Calculated properties

* inverse spinel Zn2SnO4 (space group P4122, no. 91), temperature: 600, carriers: holes, doping: 19: phonons at Γ and the response to a field (r²SCAN+rVV10) static relative permittivity supplied to AMSET 10.7, effective phonon energy for polar optical scattering 66 meV
* Sr3P4 (space group Fdd2, no. 43): phonons at Γ and the response to a field (r²SCAN+rVV10) static relative permittivity supplied to AMSET 14.3, effective phonon energy for polar optical scattering 27 meV
* InSiS3 (space group P-31m, no. 162): phonons at Γ and the response to a field (r²SCAN) static relative permittivity supplied to AMSET 10.9, effective phonon energy for polar optical scattering 32 meV
* CaV2O6 (space group Pbcn, no. 60): phonons at Γ and the response to a field (r²SCAN) static relative permittivity supplied to AMSET 21.5, effective phonon energy for polar optical scattering 68 meV